First-principles data

Calculations on the gas-phase dissociative electron attachment e⁻ + PH2(iPr) → PH2 + iPr⁻ with ωB97M-V//ωB97X-D3(BJ) (remark: not checked against measurements) yield a thermodynamic energy threshold E_thr at 0 K of 3.13 eV.

Calculations on the gas-phase ion-pair formation e⁻ + AlEt → Al⁺ + C2H5⁻ + e⁻ with ωB97M-V//ωB97X-D3(BJ) (remark: not checked against measurements) yield a thermodynamic energy threshold E_thr at 0 K of 8.72 eV.

Calculations on the gas-phase dissociative electron attachment e⁻ + Ti(CF3)(OMe)3 → Ti(CF3)(OMe)2⁻ (rearranged) + OCH3 with ωB97M-V//ωB97X-D3(BJ) (remark: not checked against measurements; spin-contaminated) yield a thermodynamic energy threshold E_thr at 0 K of 1.53 eV.

Calculations on the gas-phase DI channel e⁻ + CaH2 → 2e⁻ + CaH⁺ + H with ωB97M-V//ωB97X-D3(BJ) (remark: not checked against measurements) yield a thermodynamic energy threshold E_thr at 0 K of 8.22 eV.